{"formula": "CdIn2SeS3", "sg": "Imm2", "xc": "r2SCAN", "bulk modulus [GPa]": 69}
{"formula": "BaMn2Ru4O11", "sg": "No. 15", "xc": "r2SCAN", "bulk modulus [GPa]": 177}
{"formula": "SrMg2Ag4", "sg": "No. 139", "xc": "r²SCAN+rVV10", "bulk modulus [GPa]": 61}
{"formula": "Y3Ni6Pb5", "sg": "Immm", "xc": "r2SCAN", "bulk modulus [GPa]": 95}
{"formula": "Cr7TiO12", "sg": "P1", "xc": "r2SCAN", "bulk modulus [GPa]": 229}
{"formula": "Gd2ZrO5", "sg": "No. 14", "xc": "r2SCAN", "bulk modulus [GPa]": 159}
{"formula": "ZrTaSi", "sg": "No. 62", "xc": "PBEsol", "bulk modulus [GPa]": 173}
{"formula": "CoTi15S32", "sg": "No. 160", "xc": "r2SCAN", "bulk modulus [GPa]": 53}